Simulation summary

Crystal & Symmetry & Case & Theory & Average DOS within approximately ±0.4 eV of the Fermi level [states/eV per atom] \\
\hline
Hf2TaS5Te & #156 & chlorine at the sulfur position (Cl_S) (site 4 of 5), 1 out of 20 & r²SCAN+D3(BJ) & 0.390 \\